| Compound | Space group | Theory | Remark | Mixing energy relative to ZnTe and BeTe in the F4̄3m structure [meV/atom] |
|---|---|---|---|---|
| BeZnTe₂ | P4̄m2 | hybrid DFT (HSE06) | doubtful: it includes the strain energy of another functional's geometry | 24.27 |
| Be₃ZnTe₄ | P4̄3m | PET-OMAD-S+D3(BJ) (machine-learned potential) | - | 14.43 |